{"compound": "Co1 Cr2 Te4", "system": "(001)-oriented film, slab thickness of about 12 Å, indexed in the ordered cell, Te atoms nearest the surface replaced with Se", "method": "DFT-PBEsol", "E_vac − EF [eV]": 4.7}
{"compound": "Ba5 Bi5 Ga2", "space_group": "C2/m", "system": "(110) face, t_film = 4.5 Å", "method": "HISS", "E_vac − EF [eV]": 3.0}
{"compound": "Ti4Co", "space_group": "I4/m", "system": "(100) surface, 7.0 Å film", "method": "BLYP", "E_vac − EF [eV]": 3.3}
{"compound": "Ca1 Ga1 Pt1", "space_group": "P6̄m2", "system": "(112̄0) face, t_film = 10.7 Å", "method": "r²SCAN+SOC", "E_vac − EF [eV]": 3.7}
{"compound": "Al1 Ca1 Pt1", "space_group": "P6̄2m", "system": "(101̄0) face, t_film = 17.8 Å", "method": "MS1", "E_vac − EF [eV]": 2.7}
{"compound": "HfNb6Mo2", "system": "(001) film, about 9 Å thick (on the ordered crystal's own axes), with Ti for the outermost Nb", "method": "HSEsol+SOC", "E_vac − EF [eV]": 3.4}
{"compound": "Al2 In3 Ti3", "space_group": "P6̄2m", "system": "(101̄0) face, t_film = 12.8 Å", "method": "HSE12s", "E_vac − EF [eV]": 3.9}
{"compound": "Au2 Mg1 Sc1", "space_group": "Fm3̄m", "system": "(110) face, t_film = 11.7 Å", "method": "DFT-PBEsol", "E_vac − EF [eV]": 3.9}
{"compound": "LiScIrSb", "space_group": "F-43m", "system": "(110) surface, 9.0 Å film", "method": "DFT-PBEsol", "E_vac − EF [eV]": 2.8}
{"compound": "Al1 Hf1 Ni1 Pd1", "space_group": "P3̄m1", "system": "(101̄0) face, t_film = 10.8 Å", "method": "DFT-HSE06", "E_vac − EF [eV]": 3.8}
{"compound": "C2 N3 Ti8", "space_group": "C2/m", "system": "(110) face, t_film = 10.2 Å", "method": "DFT-r2SCAN", "E_vac − EF [eV]": 3.3}
{"compound": "In3 Se4", "space_group": "R3̄m", "system": "2D sheet, 2-layer", "method": "DFT (LDA)", "remark": "doubtful", "E_vac − EF [eV]": 5.2}